Simulation summary

| crystal | symmetry | case | functional | remark | result | observed |
|---|---|---|---|---|---|---|
| GaAlBAs3 | P3m1 | Va_Ga⁰ center, 24 atoms per supercell, pure elements as reference | r²SCAN | - | defect formation enthalpy ΔH_f 3.1 eV | - |
| L12 Ni3Si | - | Si_Ni⁰ center, 32-atom simulation cell | PBEsol | - | mean radial shift ⟨Δr⟩ of the defect's first neighbours (negative if inward) 0.000 angstrom; maximum displacement of a host atom from its unrelaxed position 0.125 angstrom | - |
| InS | P63/mmc | sheet, 2 layers | PBE+D3(BJ) | - | energy of cleavage 0.3 J/m² | - |
| ordered In0.2Al0.8Sb(11-20) slab | R3m | 8.9 Å slab | PBE | - | valence band maximum below the vacuum level 4.8 eV | - |
| ordered In0.4Ga0.6As(100) slab | I-4m2 | 8.2 Å slab | PBEsol | - | avg. NN distance r_NN 2.482 angstrom; slab thickness between the outermost nuclei 6.786 angstrom; min. internuclear distance 2.420 angstrom | - |
| SnGeSSe | Pmc21 | sheet, 3 layers | HSE06@PBE | - | calculated direct band gap 1.649 eV | - |
| marcasite FeTe2(010) slab | Pnnm | 6.2 Å slab | PBEsol | - | net spin moment 0.6 μ_B/atom | - |
| Be(11-20) slab | P63/mmc | 6.8 Å slab | PBE | - | E_surf 2.1 J/m² | Be (hcp, P63/mmc): mean surface energy 1 J/m² |
| ordered W0.5Mo0.5N(10-10) slab | P-3m1 | 7.3 Å slab | PBEsol | - | avg. NN distance r_NN 2.093 angstrom; slab thickness between the outermost nuclei 6.214 angstrom; min. internuclear distance 2.065 angstrom | - |
| Cs2SnPbI6 | P4/m | - | AM05 | doubtful: it includes the strain energy of another functional's geometry | energy relative to the composition-weighted average of CsSnI3 and CsPbI3 in their P4/mbm forms 0.817 meV atom⁻¹ | - |
| CdI2-type HfS2 | - | freestanding sheet, N = 3 layers | PBE+D3(BJ) | - | avg. NN distance r_NN 2.537 angstrom; thickness between the outermost atoms 14.45 angstrom; avg. interlayer spacing 5.771 angstrom | - |
| Si3C2Ge | P21 | As substituting for Ge, 1 in 4 | PBEsol | - | substitutional energy 0.2 eV | - |
| Nb5SbO6 | I4/mmm | - | MACE-MPA-0 (machine-learned potential) | doubtful: the cell and its end members may not have kept one structure | energy relative to the composition-weighted average of NbO and SbO in their Pm-3m forms 55.53 meV atom⁻¹ | - |
| TiVSi4 | P2/c | Va_Ti⁰ center, 24-atom simulation cell | LDA | - | electronic density of states near the Fermi level (within about 0.4 eV) 0.345 states/eV per atom | - |
| Cd2ZnS2Se | P3m1 | Au_Zn center, 1-in-4 replacement | PBEsol | doubtful: the moment doesn't fit the electron count, so bands are partly filled on this k-mesh | calculated width of the largest electronic gap close to E_F 0.552 eV; calculated HOMO-LUMO gap 0.000 eV | - |
| HfZr3 | P-6m2 | (11-20) surface, 4.8 Å film | PBEsol | - | E_surf 1.9 J/m² | - |
| TiPt3 | - | (111) slab, ~9 Å thick | PBEsol | - | cell length a 5.515 angstrom; avg. NN distance r_NN 2.625 angstrom; thickness between the outermost atoms 6.754 angstrom | - |
| LuSc2N3(10-10) slab | P-3m1 | 5.6 Å slab | PBEsol | - | avg. NN distance r_NN 2.012 angstrom; slab thickness between the outermost nuclei 4.154 angstrom; min. internuclear distance 1.972 angstrom | - |
| TiTaRe2 | Fm-3m | W_Ti center, 1-in-8 replacement | PBE | - | cell length a 6.327 angstrom; mean dopant–neighbour distance over the 8 closest atoms 2.729 angstrom; change in average atomic volume 0.069 % | - |
| Hg2ZnSeTe2(100) slab | Imm2 | 4.4 Å slab | PBE+D3(BJ) | - | valence band maximum below the vacuum level 5.1 eV | - |
| tetragonal ZrOS | P4/nmm | (100) surface, 19.9 Å film | PBEsol0 | - | conduction band minimum below the vacuum level 4.3 eV | - |
| Li2AgCd | F-43m | (100) surface, 4.6 Å film | PBEsol | - | E_vac − E_F 3.5 eV | - |
| TiNbMn4 | P63mc | - | rSCAN | - | electronic density of states near the Fermi level (within about 0.4 eV) 1.266 states/eV per atom | - |
| Ga5P4As | Cm | (010) surface, 7.9 Å film | WC | - | conduction band minimum below the vacuum level 4.1 eV | - |